Calculated properties

CuGaSSe (space group I212121, #24), electron carriers / r2SCAN+SOC / S at carrier concentration 1e+18 cm⁻³ and T = 600 K: -330 uV/K / S at carrier concentration 1e+19 cm⁻³ and T = 600 K: -153 uV/K / S at carrier concentration 1e+20 cm⁻³ and T = 600 K: -51 uV/K
Gd2O5Re (space group P4/n, #85) / r2SCAN and HSE06 / high-frequency dielectric constant: 4.79 / vibrational part of the static dielectric constant: 15.3 / n: 2.19 / birefringence δ: 0.029 / below-bandgap Fresnel reflectance: 0.139 / electronic polarisability: 14.0 Å³ per formula unit
Ba2Bi2O2Se3 (space group C2/m) / HSE06+SOC / Seebeck coefficient at zero doping and 900 K with 1/τ(E) ∝ DOS(E): 146 uV/K
gamma-Zn3(PO4)2 (space group P21/c) / r2SCAN meta-GGA / vib. free energy (50 K): 84 meV per atom / vib. free energy (100 K): 82 meV per atom / vib. free energy (200 K): 73 meV per atom / vib. free energy (298 K): 57 meV per atom / vib. free energy (600 K): -25 meV per atom / vib. free energy (1000 K): -186 meV per atom
HLiO3PTl (space group C2, #5) / r2SCAN+rVV10 and r2SCAN (remark: signs depend on the cell's orientation) / piezoelectric constant d34: -6.1 pC/N / piezoelectric constant d36: -0.4 pC/N
Cu2TeY2 (space group P-6m2, #187) / r2SCAN meta-GGA / critical temperature for superconductivity with Coulomb parameter μ* = 0.10: 0.56 K / critical temperature for superconductivity with Coulomb parameter μ* = 0.16: 0.00 K
Mg2MnF6 (space group P-31m), at 300 K / r2SCAN+U / frequency below which phonons contribute 50% of κL: 89 1/cm / frequency below which phonons contribute 90% of κL: 235 1/cm
Ca6MoO8 (space group I4/mmm) / r2SCAN+U and HSE06 / highest polar LO phonon frequency: 619 1/cm
Ba3La4O9 (space group R3, #146), hole carriers / HSE06+SOC / S at carrier concentration 1e+18 cm⁻³ and T = 300 K: 678 uV/K / S at carrier concentration 1e+19 cm⁻³ and T = 300 K: 481 uV/K / S at carrier concentration 1e+20 cm⁻³ and T = 300 K: 290 uV/K / S at carrier concentration 1e+21 cm⁻³ and T = 300 K: 123 uV/K
AuO8RbS2 (space group P-1, #2), hole carriers / r2SCAN+SOC / S at carrier concentration 1e+18 cm⁻³ and T = 300 K: 675 uV/K / S at carrier concentration 1e+19 cm⁻³ and T = 300 K: 477 uV/K / S at carrier concentration 1e+20 cm⁻³ and T = 300 K: 283 uV/K / S at carrier concentration 1e+21 cm⁻³ and T = 300 K: 110 uV/K
NZP (NaO12P3Zr2) / r2SCAN meta-GGA / √⟨u_c²⟩ of Na at 298 K: 0.102 Å / u_rms of Na perpendicular to c at 298 K: 0.199 Å / √⟨u_c²⟩ of Zr at 298 K: 0.065 Å / u_rms of Zr perpendicular to c at 298 K: 0.069 Å / √⟨u_c²⟩ of P at 298 K: 0.080 Å / u_rms of P perpendicular to c at 298 K: 0.070 Å
AlRhRuTi (space group F-43m, #216), hole carriers / r2SCAN+SOC (remark: The undoped crystal's own electrons and holes change the coefficient by 10 μV/K or more up to 10¹⁹ per cm³ at 300 K, up to 10²⁰ at 600 K and up to 10²⁰ at 900 K, and the second set's often at heavier doping and lower temperature too. Those values, of which some even have their sign reversed, hang on the gap, and on giving electrons and holes the same relaxation time. HSE06 gives these bands a gap of 0.45 eV) / S at carrier concentration 1e+18 cm⁻³ and T = 900 K: 1 uV/K / S at carrier concentration 1e+19 cm⁻³ and T = 900 K: 8 uV/K / S at carrier concentration 1e+20 cm⁻³ and T = 900 K: 67 uV/K / S at carrier concentration 1e+21 cm⁻³ and T = 900 K: 80 uV/K